Computed values

compound	system	functional	remark	result
aqueous half-reaction [VOF2(OH)(H2O)2] + e⁻ ⇌ [VOF2(OH)(H2O)]⁻ + H2O	-	r2SCAN-D4/SMD//B3LYP-D4 with no outer waters and a literature proton hydration energy	the same calculation in ωB97M-V/SMD missed its lab check; the method's mean absolute error on like measurements is 0.26 V	standard half-cell reduction potential versus SHE 0.14 V
α-quartz SiO2(10-10) with 7.6 vicinal silanols per nm²	recoil ejection of H from the surface, H recoil perpendicular to and away from the surface, outermost site, 1 H–O surface bond, cell area 1.31 nm², 0 K	r²SCAN	not checked against measurements	vertical dissociation energy for removing a neutral hydrogen atom at fixed geometry 5.77 eV